Calculated properties

When Al1 N1 (space group No. 186) (WZ structure, constant hydrostatic P = 4 GPa, tension ∥ [21̄1̄0], other σ_ij relaxed, σ and ε referenced to the hydrostatic state at P) is calculated with RPBE, the tensile stress (true) at 1% extension is 3.10 GPa, the tensile stress (true) at 2.5% extension is 7.47 GPa, the tensile stress (true) at 5% extension is 14.0 GPa, the tensile stress (true) at 7.5% extension is 19.7 GPa, the tensile stress (true) at 10% extension is 24.7 GPa and the tensile stress (true) at 12.5% extension is 28.7 GPa.
When the second transition state in the aqueous cleavage of the Si-Si bond of Si(OH)3-SiH3 (a cluster model of silicon) by OH⁻ (1 further explicit water, etchant at 1 mol/L, associative path; at this point: Si-Si breaks) is calculated with ωB97M-V/SMD//B3LYP-D4, the WBI(Si–Si_leaving) is 0.41, the IAO charge on the central Si atom is 1.77 e and the net atomic charge of the leaving Si from IAO population analysis is -0.16 e.
When Si-site Ru in Co1 Si2 (space group No. 225) (rich limits from the elemental reference phases or the onset of spontaneous vacancy formation, neglecting secondary compound phases) is calculated with PBEsol on r2SCAN geometries (remark: not checked against measurements), the solution energy of Ru under Co-rich conditions, relative to bulk Ru is 0.14 eV and the solution energy of Ru under Si-rich conditions, relative to bulk Ru is 1.01 eV.
We ran ωB97M-V/SMD//B3LYP-D4 on the H₃PO₄-promoted aqueous-phase hydrolysis of the Si-O linkage in the Si(OH)F₂-OSi(OH)₃ cluster representing SiO₂ (plus 3 explicit H2O, etchant conc. 1 M, proceeding associatively) (remark: this method missed its lab check) and found that its gas-phase electronic contribution to the activation free energy at 25 °C is -66.0 kJ/mol, its continuum solvation contribution to the Gibbs energy of activation at 25 °C is 42.6 kJ/mol, its contribution of the zero-point energy change to the free energy of activation at 25 °C is 14.9 kJ/mol, its thermal enthalpy correction to ΔG‡ (excluding ZPE) at 25 °C is -6.9 kJ/mol and its −TΔS‡ at 25 °C is 72.1 kJ/mol.